DFT results

HSE06 run on TiVO3 (space group R-3, #148), temperature: 600 finished: relative weight of the four-phonon channel in the scattering of phonons that carry heat, from HSE06-based Boltzmann transport at 600 K = 7.1 %, mean free path above which phonons carry half of the heat at 600 K (Boltzmann transport, HSE06) = 23.9 nm